Formula, Space group, Case, Method, Remark, Result
NaCaTiTaO6, "Pc, no. 7", -, DFT-HSE06, -, calculated band gap 4.09 eV
MnFeTi2O6, "R3, no. 146", -, DFT-HSE06, -, calculated least direct gap 2.32 eV; density 4.77 g/cm³; energy above competing phases 37 meV/atom
Ta2W2O11, "C2, no. 5", -, r2SCAN+U, -, net magnetic moment 0.00 μB/atom
RuSi2, "Cmce, no. 64", -, a thermal average over PBEsol's bands (fitted to HSE06's), -, holes' conductivity mass on HSE06's bands 0.203 mₑ
Si11As4, F-43m, (211) surface, DFT-r2SCAN, may be polar, surface energy 1.22 J/m2
Sr3PbO4(111) slab, "Fmm2, no. 42", -, DFT-r2SCAN, may be polar, surface energy 0.73 J/m2
NaWO2N, "C2/c, no. 15", -, DFT-HSE06, -, calculated least direct gap 4.24 eV
Cs2LiVO4, I-4, -, DD-RSH-CAM with spin-orbit coupling, -, calculated excess of the least direct gap over the band gap by DD-RSH-CAM 0.00 eV
MgZr3, "Pm-3m, no. 221", -, anisotropic Eliashberg theory in r2SCAN, -, superconducting temperature by anisotropic Eliashberg theory in r2SCAN 2.0 K
RuTa3Se8, "Imm2, no. 44", -, vdW-DF3-opt2, -, density 8.38 g/cm³; energy above competing phases 11 meV/atom; states at Fermi level 0.50 per eV per atom
PdCdAs, I4/mmm, -, isotropic Eliashberg theory in r2SCAN, -, superconducting temperature by isotropic Eliashberg theory 0.0 K
Pb4CuSe4I, "P3m1, no. 156", wavelength: 248, HSE06 with independent particles, -, absorption coefficient at 248 nm on HSE06's bands 129.62 per μm; electronic permittivity by independent particles on HSE06's bands 12.71